DFT results

crystal  space group  theory  effective mass of electrons [m0]
tetragonal BeCd2HgTe4  No. 121  GAM  0.05